Computed values

I12La6NaOs (space group No. 148) by r2SCAN+rVV10 → size of the La NMR quadrupolar coupling CQ 8.39 MHz, highest ν_NQR(La) 1.75 MHz, zz component of the Os electric-field-gradient tensor in its principal axis system -0.37 ×10²¹ V/m², ηQ(Os) 0.00, size of the Os NMR quadrupolar coupling CQ 7.76 MHz, highest ν_NQR(Os) 3.88 MHz
SrGa2Ge2O8 (space group P21/c), Al on Ge's site, site 4e at 0.06 0.08 0.74, in the growth that favours it most by r2SCAN with HSE06 band edges (remark: further charges may be stable) → formation energy ΔEf with the Fermi level at the center of the bandgap 1.36 eV
Eu3O10Os2 (space group No. 12) by r²SCAN → zz component of the Os electric-field-gradient tensor in its principal axis system 28.0 ×10²¹ V/m², ηQ(Os) 0.19, size of the Os NMR quadrupolar coupling CQ 582 MHz, highest ν_NQR(Os) 293 MHz
Bi2NdS6Tl3 (space group No. 12) by HSE (remark: 4f levels left out) → calculated E_gap with SO coupling 1.22 eV, calculated SOC-corrected minimum direct gap 1.56 eV
GaPt2Sc (space group No. 63) by r²SCAN → zz component of the Pt electric-field-gradient tensor in its principal axis system 22.6 ×10²¹ V/m², ηQ(Pt) 0.82
Pnma TiB(001) on Pm-3m NdCd(100) by r2SCAN+rVV10 (remark: the work of separation and contact potential missed their lab checks) → work function difference (TiB minus NdCd) 0.14 eV
Pb(001) on SnO(001) (litharge structure) by r2SCAN+rVV10 → separation between the metal and substrate slabs 3.43 Å
CMg2Sc2 (space group No. 166) by r²SCAN → ρλ along the worst axis 118 ×10⁻¹⁶ Ω m²